{"compound": "the reaction Ti(NH3)Cl2* → Ti(NH2)Cl2* + H* on N/Ti-terminated TiN(100)", "method": "harmonic transition-state theory on r²SCAN+rVV10//rev-vdW-DF2", "remark": "the same calculation in rev-vdW-DF2 missed its lab check on barriers", "lg(k_fwd/s⁻¹) at 200 °C": 6.2, "lg(k_fwd/s⁻¹) at 300 °C": 7.3, "lg(k_fwd/s⁻¹) at 400 °C": 8.0, "base-10 logarithm of the per-site reverse rate constant in s⁻¹ at 300 °C and unit coverages": 2.3}
{"compound": "initially bare Si(100), with buckled dimers (p(2×2)), after adsorbing 3.4 HCl per nm²", "system": "1.18 nm² cell", "method": "HSE06//r²SCAN+rVV10", "remark": "r2SCAN+rVV10 missed its lab check on level shifts", "ΔE_vac vs. the unmodified surface (referenced to the potential deep in the slab) [eV]": 0.35}
{"compound": "added Cu atom in a-As2Se3", "system": "in charge state -1, EF = (E_VBM + E_CBM)/2, averaged over the most favourable site per cell", "method": "r²SCAN+rVV10 on r²SCAN geometries", "remark": "not checked against measurements; a learned potential made the glass; the guest binds to a flaw of the glass in some cells", "formation energy in the Cu-rich limit (bulk Cu reference) [eV]": -0.23, "E_sol vs. isolated Cu atom [eV]": -4.36}
{"compound": "reaction MnI2(g) + e⁻ → MnI(g) + I⁻(g)", "method": "B2GP-PLYP-D3(BJ)//ωB97X-D3(BJ)", "remark": "not checked against measurements", "0 K thermochemical limit for the reaction [eV]": 0.34}
{"compound": "gas-phase dissociative electron attachment e⁻ + As(OEt)3 → As(OEt)2⁻ + OEt", "method": "B2GP-PLYP-D3(BJ)//ωB97X-D3(BJ)", "remark": "not checked against measurements; a structure keeps a stray imaginary mode", "0 K thermochemical limit for the reaction [eV]": 2.42}
{"compound": "gas-phase dissociative electron attachment e⁻ + SiH3(OPh) → SiH3⁻ + OPh", "method": "B2GP-PLYP-D3(BJ)//ωB97X-D3(BJ)", "remark": "not checked against measurements; spin-contaminated", "0 K thermochemical limit for the reaction [eV]": 2.87}
{"compound": "alpha-quartz SiO2", "space_group": "P3221", "system": "Be on Si's site, net spin 1 μB at charge +1 and 0 μB at charge 0", "method": "DFT (r2SCAN)", "remark": "the same atoms are lower as another defect; the spin is unsure", "ΔQ (+1/0) [amu^½ Å]": 2.28, "maximum displacement of any atom between the q = +1 and q = 0 geometries [Å]": 0.24}
{"compound": "Hf(OMe)4 adsorbed on bare θ-TaN(0001), ending in Ta", "system": "intact molecule, surface coverage 1.12 nm^-2", "method": "r²SCAN+rVV10", "remark": "partly dissociated, with a bond stretched by over 18%; the surface is metastable, as it has a lower form", "largest change in C–H bond distance upon adsorption [Å]": 0.031}
{"compound": "dimolybdenum nitride", "space_group": "I4_1/amd", "system": "gold incorporated on the nitrogen sublattice", "method": "optB86b-vdW on r²SCAN geometries", "remark": "not checked against measurements; the host's order may not be its lowest; the perfect host can distort, which makes this less sure", "solution energy of Au relative to bulk Au and N2 [eV]": 7.29}
{"compound": "Si0.5Ge0.5(100)-(2×1), with one H on each dimer atom", "system": "etch step (*Ge)(*GeH)(*Si)SiF + HF(g) + H2O(g) → (*Ge)(*GeH)SiF2 + *SiH + H2O(g) (HF breaking the Si-Si back bond, with H2O as the proton's relay), at the Si that starts bonded to F at 1.61, Si at 2.36, Ge at 2.40 and Ge at 2.46 Å, whose 2.36 Å bond breaks, 1.22 nm² cell", "method": "r²SCAN+rVV10", "remark": "one random arrangement of the alloy", "ZPE correction to Ea (adsorbed state → TS) [eV]": -0.05, "vibrational zero-point correction to the saddle-point energy relative to the infinitely separated reactants [eV]": 0.11, "ZPE contribution to E_coads of both molecules before reaction [eV]": 0.16, "zero-point energy correction to the reaction energy from separated reactants to separated products [eV]": 0.02}
{"compound": "an N vacancy near the interface of SiO2 on GaN(1-100)", "system": "0.6 Å into the GaN from interface 2, at a site bonded to 3 Ga + 1 Si", "method": "hybrid DFT (HSE06)", "remark": "one site in one model; a metastable level; the defect moves or rebonds away from this site; this method missed its lab check; includes rebonding", "ET,vert(0→+1) − EV(GaN) [eV]": 1.68, "reorganisation energy released in charge state +1 after vertical charge transition from 0 [eV]": 1.50, "ΔQ (+1/0) [amu^½ Å]": 7.1}
{"compound": "gas-phase dissociation ZnMe(OtBu)⁺ → ZnMe⁺ + OtBu", "method": "ωB97M-V//ωB97X-D3(BJ)", "remark": "not checked against measurements", "dissociation energy at 0 K [eV]": 2.38}